amorphous HfO2 surface at a coverage of 6.7 F atoms per nm², Hf atom (bonded to 3 N and 5 C, and to F of the surface) of intact adsorbed HfCp(NMe2)3, coverage 0.84 per nm² | PBEsol ΔSCF on r2SCAN+rVV10 geometries (remark: its lab check passed, but had no case like this; one small patch, and a learned potential made the glass; the surface is metastable, as it has a lower form; its calibration, in a metal, may not carry over; less sure for a transition metal in a compound) | Hf 4f7/2 core ionization energy (relative to the vacuum level of the surface with no adsorbate, calibrated using one experimental peak): 21.72 eV